{"compound": "K40Cu7AsO16Se8", "space_group": "Fmm2", "method": "HSEsol", "formation enthalpy [eV atom⁻¹]": -1.16}
{"compound": "Ba20Ca20Mg18Al3P39", "space_group": "Cm", "method": "LAK", "formation enthalpy [eV atom⁻¹]": -1.17}
{"compound": "TaCo3", "space_group": "P63/mmc", "method": "r²SCAN", "formation enthalpy [eV atom⁻¹]": -0.08}
{"compound": "Y16AlSi11", "space_group": "P-4", "method": "LDA", "formation enthalpy [eV atom⁻¹]": -0.74}
{"compound": "Ga2Mo3O12 (gallium molybdate)", "space_group": "R-3", "method": "r²SCAN", "formation enthalpy [eV atom⁻¹]": -2.08}
{"compound": "Mg2S2Cl3", "space_group": "P-1", "method": "r²SCAN", "formation enthalpy [eV atom⁻¹]": -1.55}
{"compound": "cubic perovskite barium zirconate", "expt.": "formation enthalpy = -1779.5 kJ/mol (298 K)", "method": "r²SCAN", "formation enthalpy [eV atom⁻¹]": -3.60}
{"compound": "Ag7BeHgIn23As16Se16", "space_group": "P1", "method": "HSEsol", "formation enthalpy [eV atom⁻¹]": -0.43}